Task: estimate the SevenNet-l3i5 (machine-learned potential) result for Hg2Zn3Se2STe2 (P1) (P1 order with 59% unlike pairs).
Answer: formation energy -0.42 eV per atom

Q: What does r2SCAN+D3(BJ) give for triclinic silver tetrachlorogallate (P$\bar{1}$, triclinic) (remark: doubtful: it includes the strain energy of another functional's geometry)?
A: The formation energy is -1.14 eV per atom.

Task: estimate the r2SCAN+rVV10 result for tetragonal Cr$_4$W$_4$Ta (I4/mmm, tetragonal).
Answer: formation energy 0.14 eV per atom

Task: estimate the vdW-DF-cx result for orthorhombic GaHg$_2$RbTe$_4$ (I222, orthorhombic) (remark: doubtful: it includes the strain energy of another functional's geometry).
Answer: formation energy -0.39 eV per atom

Task: estimate the r2SCAN+rVV10 result for Ni5GeS2 (I4/mmm).
Answer: formation energy -0.42 eV per atom

Task: estimate the r2SCAN result for orthorhombic HfSnGe$_2$ (Pmc2$_1$, orthorhombic).
Answer: formation energy 0.08 eV per atom

Q: What does SevenNet-0 (machine-learned potential) give for tetragonal HoSb$_2$O$_4$Cl (P4/mmm, tetragonal)?
A: The formation energy is -2.11 eV per atom.

Q: What does r2SCAN give for Ba2GaNbO6 (P4/mmm)?
A: The formation energy is -2.90 eV per atom.

Q: What does r2SCAN give for monoclinic Ga$_4$In$_3$PAs$_6$ (Cm, monoclinic)?
A: The formation energy is -0.41 eV per atom.

Task: estimate the PET-OMat-S (machine-learned potential) result for monoclinic Ta$_6$Hf$_2$SiGe$_3$ (C2, monoclinic).
Answer: formation energy -0.42 eV per atom

Task: estimate the LDA result for SrAg2SiTe4 (I222, orthorhombic).
Answer: formation energy -0.42 eV per atom

Q: What does LDA give for orthorhombic SnFeAg$_2$S$_4$ (Fmm2, orthorhombic) (remark: doubtful: it includes the strain energy of another functional's geometry)?
A: The formation energy is -0.29 eV per atom.
Measurements on SnFeAg2S4 (phase not stated) find a formation enthalpy of -330.18 kJ/mol (298 K, extrapolated from 452-538 K EMF data).

Task: estimate the HSE06+D3(BJ) result for Ti2SiPTe2 (P-4m2, tetragonal).
Answer: formation energy -0.89 eV per atom

Task: estimate the r2SCAN result for tetragonal AlGaAu$_2$Sr (I$\bar{4}$m2, tetragonal).
Answer: formation energy -0.66 eV per atom

Task: estimate the r2SCAN result for orthorhombic GaInPAs (Pmm2, orthorhombic).
Answer: formation energy -0.40 eV per atom

Task: estimate the PET-OMat-S+D3(BJ) (machine-learned potential) result for orthorhombic Cd$_3$PbSeTe$_3$ (Pmm2, orthorhombic).
Answer: formation energy -0.33 eV per atom

Task: estimate the HSE06 result for Ti5RuFe4 (P4/mmm) (remark: doubtful: it includes the strain energy of another functional's geometry).
Answer: formation energy -0.20 eV per atom

Q: What does GAM give for trigonal Al$_2$In$_4$P$_3$As$_3$ (P3m1, trigonal)?
A: The formation energy is 0.00 eV per atom.

Task: estimate the PET-OMat-S (machine-learned potential) result for rhombohedral IrYH$_6$ (R$\bar{3}$m, rhombohedral).
Answer: formation energy -0.46 eV per atom

Task: estimate the HSE06+D3(BJ) result for 1T-palladium disulfide (P$\bar{3}$m1, trigonal) (remark: doubtful: it includes the strain energy of another functional's geometry).
Answer: formation energy -0.28 eV per atom
In experiments on PdS2 (Pbca), the formation enthalpy is -81.2 kJ/mol, or -0.281 eV/atom (298 K).

Task: estimate the r2SCAN result for rhombohedral Pt$_3$HgMgSi (R3m, rhombohedral).
Answer: formation energy -0.58 eV per atom

Q: What does PET-OMat-S (machine-learned potential) give for Pd3Al (Fm-3m)?
A: The formation energy is -0.59 eV per atom.

Task: estimate the SG4 result for rhombohedral TaZr$_4$C$_3$N$_2$ (R$\bar{3}$m, rhombohedral).
Answer: formation energy -1.31 eV per atom

Task: estimate the PET-MAD-S 1.6 (machine-learned potential) result for cubic SnCd$_6$SiNF (F$\bar{4}$3m, cubic).
Answer: formation energy 0.13 eV per atom

Task: estimate the r2SCAN result for cubic AlHf$_7$N$_2$ (Fm$\bar{3}$m, cubic).
Answer: formation energy -0.83 eV per atom

Q: What does LDA give for trigonal SnTaHf$_2$S$_8$ (P3m1, trigonal)?
A: The formation energy is -1.42 eV per atom.

Task: estimate the r2SCAN result for orthorhombic ZrBi$_2$Cu$_2$O$_4$SeS (Cmcm, orthorhombic).
Answer: formation energy -1.54 eV per atom

Q: What does r2SCAN give for YNbSe4 (I41/a)?
A: The formation energy is -1.22 eV per atom.

Task: estimate the MACE-MPA-0 (machine-learned potential) result for AuCuO (Cmcm) (remark: doubtful: it relaxed to a cell whose proportions differ from the given one's by over 8%).
Answer: formation energy -0.21 eV per atom

Task: estimate the PBEsol result for tetragonal Li$_2$MgSiSe$_4$ (I$\bar{4}$2m, tetragonal).
Answer: formation energy -0.95 eV per atom

Q: What does PET-OMat-S (machine-learned potential) give for YAl6BN8 (P3m1, trigonal)?
A: The formation energy is -1.20 eV per atom.

Task: estimate the MACE-MPA-0 (machine-learned potential) result for monoclinic CoScBC (Pm, monoclinic) (Pm ordered phase, 100% dissimilar pairs).
Answer: formation energy -0.41 eV per atom